DFT results

HSE06 gives HgLiB₃O₆ (P2₁, No. 4) a formation energy per atom of -2.1 eV per atom.
r2SCAN+rVV10 predicts that CsSbSe2 (P21/c) has a mass density of 4.87 g/cm^3, a signed distance to the hull of all other phases (positive above) of -19 meV per atom and a crystal binding energy relative to isolated atoms of 3.09 eV per atom. In the lab, it shows a density of 4.92 g/cm³ (direct density measurement).
r²SCAN gives SnPtTh (Pnma, No. 62) a mass density of 12.90 g/cm^3, a crystal binding energy relative to isolated atoms of 6.01 eV per atom and a DOS at the Fermi level of 0.357 per eV per atom.
r²SCAN predicts that TiSi₂ (I4/mmm, No. 139) has a magnetic moment per atom of 0.0 μ_B/atom.